Calculated properties

Formula, Symmetry, Case, Functional, Remark, Result
BaRh₃Sn₂ intermetallic, P6/mmm, -, SOGGA, "doubtful: the k-mesh, or the interpolation on it, may be too coarse", density of states within about 0.2 eV of the Fermi level 0.332 states/eV per atom
calcium vanadium oxide (Ca₅VO₆), C2/m, uniaxially strained by -1% along [010], r2SCAN meta-GGA, not the ground state, volume 13 Å³/atom
AuAlS2, P42/m, -, DFT-LDA, -, mean electron effective mass 0.41 m_e
CoPt₃Al₄ intermetallic, R3, at 3 gigapascals, GGA-PBEsol, without LO-TO splitting, highest zone-center phonon frequency 383 cm-1